DFT results

[r²SCAN] lithium metaborate in No. 33: total magnetic moment per atom = 0.00 Bohr magnetons per atom